Simulation summary

Task: estimate the HSE06@PBE result for AuCl (I41/amd) (+3% (001) biaxial strain).
Answer: calculated Eg (direct) 2.686 eV

Q: What does r2SCAN50 give for Cd5STe4 (I-4m2)?
A: The calculated Eg (direct) is 3.737 eV.

Q: What does hybrid DFT (HSE06) give for ordered Sn0.75Ge0.25Se (Pm)?
A: The calculated Eg (direct) is 1.438 eV.

Q: What does DFT (r2SCAN) give for PbCdSn2S4 (C2/m)?
A: The calculated Eg (direct) is 1.194 eV.

Task: estimate the PBE0 result for In5AlP4Sb2 (P3m1) (-1.5% uniaxial deformation along [1-100]) (remark: doubtful).
Answer: calculated Eg (direct) 0.390 eV

Q: What does DD-PBE0 give for Bi5SbWO12 (P1)?
A: The calculated Eg (direct) is 3.568 eV.

Task: estimate the DFT (r2SCAN) result for Cs3KAu2AsP (Pm) (-2% biaxial strain in the (001) plane).
Answer: calculated Eg (direct) 1.088 eV

Q: What does hybrid DFT (HSE06) give for Ga2Al3P2Sb3 (R3m) (pressure: 1.5 GPa)?
A: The calculated Eg (direct) is 1.058 eV.

Q: What does mBEEF give for LaYMo2N6 (Amm2) (-2.25% (010) biaxial strain)?
A: The calculated Eg (direct) is 1.026 eV.

Q: What does vdW-DF-cx give for KAgF2 (P63/mmc) (-3% (11-20) biaxial strain)?
A: The calculated Eg (direct) is 2.102 eV.

Q: What does hybrid DFT (HSE06) give for BeZnO2 (I-42d) (+1% (100) biaxial strain)?
A: The calculated Eg (direct) is 4.559 eV.

Task: estimate the hybrid DFT (HSE06) result for Ag2HfSe3 (Imm2).
Answer: calculated Eg (direct) 2.353 eV

Task: estimate the evGW@r2SCAN result for Ag2SeO4 (Fddd).
Answer: calculated Eg (direct) 3.151 eV

Task: estimate the TASK result for Cu2GaAlO4 (P-6m2).
Answer: calculated Eg (direct) 2.924 eV

Task: estimate the DFT (PBEsol) result for CsInBr3 (Imm2) (-4.5% biaxial strain in the (001) plane).
Answer: calculated Eg (direct) 2.534 eV

Q: What does DD-RSH-CAM give for pyrite-type SnO2 (Pa-3) (+1% uniaxial deformation along [111])?
A: The calculated Eg (direct) is 3.753 eV.
Experiment gives SnO2 (P42/mnm) a band gap of 3.7 eV (n-type).